Formula & System & Theory & Result \\
\hline
interstitial N at the Σ11 (113)[1-10] symmetric tilt grain boundary in L12 Al3Sc & 0.9 at/nm² of solute & DFT (r2SCAN) & nearest-neighbour N–Al spacing (minimum) 1.92 Å; nearest-neighbour N–Sc spacing (minimum) 2.17 Å; net atomic charge of the N solute from Bader analysis -2.48 e; change in grain boundary normal expansion with respect to the clean boundary 0.01 Å \\
N interstitial at the Σ5 (310)[001] symmetric tilt GB of CsCl-structured RuAl & 3.55 at/nm² of solute & DFT (r2SCAN) & nearest-neighbour N–Al spacing (minimum) 1.82 Å; nearest-neighbour N–Ru spacing (minimum) 2.12 Å; net atomic charge of the N solute from Bader analysis -2.08 e; change in grain boundary normal expansion with respect to the clean boundary 0.12 Å \\